Computed values

Q: What does optB88-vdW//r2SCAN+rVV10 give for tetrakis(dimethylamido)hafnium adsorbed on a full inhibitor layer of 3-hexyne (bound by hexyne → C6H9* + ½ H2; 3.2 per nm²), less one molecule per cell, on bare cubic TaN(100), distorted (supercell area of 1.54 nm²) (remark: not checked against measurements; its electronic state is in doubt; the ideal slab's distortion is peculiar to this cell)?
A: The molecular ΔE_ads (negative for binding) is -1.24 eV.

Task: estimate the optB88-vdW//r2SCAN+rVV10 result for H2 adsorbed on a full inhibitor layer of thiophene (bound by thiophene → C4H3S* + ½ H2; 4.7 per nm²) on Cu (111), bare (supercell area of 1.48 nm²) (remark: r2SCAN+rVV10 missed its lab check on layers' densities and losses).
Answer: molecular ΔE_ads (negative for binding) -0.07 eV